DFT results

Compound & Space group & Case & Theory & Remark & Result \\
\hline
amorphous InGaZnO4 with 6.9 OH per nm² & - & band of the rock of CH3 bonded to C (mixed with the C-C stretch of CH3 bonded to C; the 3rd highest in wavenumber of 3 such; 2 modes per cell) at the reacting site before the step O-SiH2(NHtBu)* + H2O → O-SiH2(OH)* + tBuNH2 (earlier: SiH2(NHtBu)2 binds at O-H and loses NHtBu as tBuNH2), 1.2 nm² cell & r2SCAN+rVV10 & such values missed their lab check in r2SCAN+rVV10; one small patch, and a learned potential made the glass & ω_harm (intensity-weighted mean) 939 1/cm; ω_harm (D in place of H) 754 1/cm \\
α-cristobalite SiO2(101) with a single-silanol density of 4.9 nm⁻² & - & band of the C-C stretch of CH2 bonded to C and N (2 modes per cell) at the reacting site after the step O-H* + SiMe3(NC4H8) → O-SiMe2(NC4H8)* + CH4, 1.6 nm² cell & DFT-PBEsol & the product may have lower forms & ⟨d⟩ of the stretching bonds 1.532 angstrom \\
H/WSi2(112) (adatom, Si-terminated tetragonal substrate, preadsorbed Si at 9.6 nm⁻²) & - & 1.24 nm² cell & rev-vdW-DF2 & the surface itself rearranges & minimum adsorbate–surface H–Si distance 1.50 angstrom \\
monoclinic Al7BN8 & Cm & K_i defect, an ordered alloy & r2SCAN with HSE06 band edges & a lower state may be missing; the guest may have taken a host atom's site; the carriers may be the host's own; the host's gap may be too narrow & trap level Et − Ev (+/0) 3.63 eV; trap depth Ec − Et (+/0) 1.45 eV \\